beta-Ga2O3 (space group C2/m), Mo on Ga's site, charge +3, on the Ga site with 4 O at 1.84 to 1.87 Å by DFT (r2SCAN) (remark: such values missed their lab check) -> oxygen 1s initial-state chemical shift in binding energy, referenced to the perfect lattice and averaged over the 2 atoms in the higher-valued of 2 distinct sets lying 3.4 Å from the centre of the defect 1.02 eV
InGaZnO4 (space group No. 10), Si(Ga)–Zn(Ga), Ga and Zn ordered in rows, charge 0 by DFT (r2SCAN) (remark: such values missed their lab check) -> O 1s E_B(defective) − E_B(pristine) in the initial-state picture for an atom 0.9 Å from the defect centre -0.08 eV, O 1s E_B(defective) − E_B(pristine) in the initial-state picture for an atom 2.3 Å from the defect centre 0.16 eV, O 1s E_B(defective) − E_B(pristine) in the initial-state picture for an atom 2.4 Å from the defect centre 0.40 eV, O 1s E_B(defective) − E_B(pristine) in the initial-state picture for an atom 2.5 Å from the defect centre -0.27 eV, O 1s E_B(defective) − E_B(pristine) in the initial-state picture for an atom 2.6 Å from the defect centre -0.44 eV, O 1s E_B(defective) − E_B(pristine) in the initial-state picture for an atom 2.9 Å from the defect centre -0.34 eV
monoclinic HfO2 (space group P21/c), C on O's site next to interstitial H, charge -1, on the O site with 4 Hf at 2.14 to 2.25 Å by DFT (r2SCAN) (remark: such values missed their lab check) -> initial-state O 1s core-level binding-energy shift relative to the perfect crystal (single atom 2.5 Å from the defect center, lower value of the 2 inequivalent sites at that distance) -0.28 eV, initial-state chemical shift of the oxygen 1s binding energy, referenced to the perfect lattice, for the atom with the higher value of 2 distinct kinds lying 2.5 Å from the centre of the defect -0.19 eV, O 1s E_B(defective) − E_B(pristine) in the initial-state picture for an atom 2.6 Å from the defect centre -0.38 eV, O 1s E_B(defective) − E_B(pristine) in the initial-state picture for an atom 2.7 Å from the defect centre -0.23 eV, initial-state O 1s core-level binding-energy shift relative to the perfect crystal (single atom 3.0 Å from the defect center, lower value of the 2 inequivalent sites at that distance) -0.27 eV, initial-state chemical shift of the oxygen 1s binding energy, referenced to the perfect lattice, for the atom with the higher value of 2 distinct kinds lying 3.0 Å from the centre of the defect -0.13 eV
monoclinic ZrO2 (space group No. 14), Ge(Zr)–O(i), charge 0, on the O site with 4 Zr at 2.15 to 2.27 Å by DFT (r2SCAN) (remark: such values missed their lab check) -> O 1s E_B(defective) − E_B(pristine) in the initial-state picture for an atom 1.0 Å from the defect centre 2.80 eV, O 1s E_B(defective) − E_B(pristine) in the initial-state picture for an atom 1.9 Å from the defect centre 1.60 eV, initial-state O 1s core-level binding-energy shift relative to the perfect crystal (single atom 2.2 Å from the defect center, lower value of the 2 inequivalent sites at that distance) 0.25 eV, oxygen 1s initial-state chemical shift in binding energy, referenced to the perfect lattice and averaged over the 2 atoms in the higher-valued of 2 distinct sets lying 2.2 Å from the centre of the defect 0.38 eV, O 1s E_B(defective) − E_B(pristine) in the initial-state picture for an atom 2.4 Å from the defect centre -0.24 eV, O 1s E_B(defective) − E_B(pristine) in the initial-state picture for an atom 2.5 Å from the defect centre -0.63 eV
alpha-quartz SiO2 (space group No. 154), Hf(Si)–P(Si), charge +1 by DFT (r2SCAN) (remark: such values missed their lab check) -> O 1s E_B(defective) − E_B(pristine) in the initial-state picture for an atom 0.6 Å from the defect centre 1.94 eV, O 1s E_B(defective) − E_B(pristine) in the initial-state picture for an atom 2.3 Å from the defect centre 2.31 eV, initial-state O 1s core-level binding-energy shift relative to the perfect crystal (single atom 2.6 Å from the defect center, lower value of the 2 inequivalent sites at that distance) 0.56 eV, initial-state chemical shift of the oxygen 1s binding energy, referenced to the perfect lattice, for the atom with the higher value of 2 distinct kinds lying 2.6 Å from the centre of the defect 2.35 eV, initial-state O 1s core-level binding-energy shift relative to the perfect crystal (single atom 2.9 Å from the defect center, lower value of the 2 inequivalent sites at that distance) 0.53 eV, initial-state chemical shift of the oxygen 1s binding energy, referenced to the perfect lattice, for the atom with the higher value of 2 distinct kinds lying 2.9 Å from the centre of the defect 2.28 eV
alpha-Al2O3, C(Al)–V(Al), charge -2 by DFT (r2SCAN) (remark: such values missed their lab check) -> initial-state O 1s core-level binding-energy shift relative to the perfect crystal, averaged over 3 atoms 1.8 Å from the defect center -0.58 eV, initial-state O 1s core-level binding-energy shift relative to the perfect crystal, averaged over 3 atoms 2.1 Å from the defect center 1.99 eV, initial-state O 1s core-level binding-energy shift relative to the perfect crystal, averaged over 3 atoms 3.0 Å from the defect center -0.67 eV, initial-state O 1s core-level binding-energy shift relative to the perfect crystal, averaged over 3 atoms 4.3 Å from the defect center -2.09 eV, initial-state O 1s core-level binding-energy shift relative to the perfect crystal, averaged over 3 atoms 5.1 Å from the defect center -1.91 eV
zircon (ZrSiO4), point defect N(O), charge -1 by DFT (r2SCAN) (remark: such values missed their lab check) -> initial-state O 1s core-level binding-energy shift relative to the perfect crystal (single atom 4.2 Å from the defect center, lower value of the 2 inequivalent sites at that distance) -0.52 eV, oxygen 1s initial-state chemical shift in binding energy, referenced to the perfect lattice and averaged over the 2 atoms in the higher-valued of 2 distinct sets lying 4.2 Å from the centre of the defect -0.41 eV
cassiterite (SnO2), point defect Sb(Sn), charge +1 by DFT (r2SCAN) (remark: such values missed their lab check) -> oxygen 1s initial-state chemical shift in binding energy, referenced to the perfect lattice and averaged over the 2 atoms in the lower-valued of 2 distinct sets lying 2.0 Å from the centre of the defect 0.75 eV, oxygen 1s initial-state chemical shift in binding energy, referenced to the perfect lattice and averaged over the 4 atoms in the higher-valued of 2 distinct sets lying 2.0 Å from the centre of the defect 0.82 eV, initial-state O 1s core-level binding-energy shift relative to the perfect crystal, averaged over 4 atoms 3.6 Å from the defect center 0.32 eV